1. amorphous SiO2 with 4.1 OH per nm², reaction O-[C3H9Si]* + Al(iBu)3 → O-Al(iBu)2* + [C3H9Si]iBu (Al(iBu)3 = triisobutylaluminium) at a full inhibitor layer of (dimethylamino)trimethylsilane (bound by SiMe3(NMe2) + H* → SiC3H9* + C2H7N; 2.8 per nm²), 1.45 nm² cell, gas at 10 Pa: transition-state theory on HSE06-D3(BJ)//r²SCAN+rVV10 (remark: not checked against measurements; from a constrained structure, not a true saddle; one patch of a glass that a learned potential made; the slab has a lower form; with estimated vibrations) base-10 logarithm of the unimolecular rate constant from the adsorbed state in s⁻¹ at 250 °C -11.6
2. amorphous HfO2 with 6.7 OH/nm², reaction O-H* + Hf(NMe2)4 → O-Hf(NMe2)3* + HNMe2 (Hf(NMe2)4 = tetrakis(dimethylamido)hafnium) at a full inhibitor layer of imidazole (bound by imidazole + OH* → C3H3N2* + H2O; 3.3 per nm²), less one molecule per cell,, 1.19 nm² periodic slab, gas held at 10 Pa: transition-state theory on optB88-vdW//r²SCAN+rVV10 (remark: not checked against measurements; from a constrained structure, not a true saddle; one patch of a glass that a learned potential made; with estimated vibrations) base-10 logarithm of the unimolecular rate constant from the adsorbed state in s⁻¹ at 250 °C 8.3
3. bare W(110), reaction [C4H9S]* + HfCp2Cl2 → Cl* + [C4H9S]Hf(C5H5)2Cl (HfCp2Cl2 = dichlorobis(cyclopentadienyl)hafnium) at a full inhibitor layer of butanethiol (bound by BuSH → C4H9S* + ½ H2; 6.1 per nm²), less one molecule per cell,, 1.48 nm² cell, gas at 10 Pa: transition-state theory on rev-vdW-DF2//r²SCAN+rVV10 (remark: not checked against measurements; from a constrained structure, not a true saddle; the reference layer relaxed to a lower form; with estimated vibrations) base-10 logarithm of the unimolecular rate constant from the adsorbed state in s⁻¹ at 250 °C -36.4
4. clean copper (111) surface, reaction Hf(NMe2)4 → Hf(NMe2)3* + NMe2* (Hf(NMe2)4 = tetrakis(dimethylamido)hafnium) at a full inhibitor layer of isopropanol (bound by iPrOH → C3H7O* + ½ H2; 3.4 per nm²), less one molecule per cell,, 1.48 nm² periodic slab, gas held at 10 Pa: transition-state theory on optB88-vdW//r²SCAN+rVV10 (remark: not checked against measurements; an unconfirmed saddle; the inhibitors move aside, over an unknown barrier; with estimated vibrations) base-10 logarithm of the unimolecular rate constant from the adsorbed state in s⁻¹ at 250 °C -4.9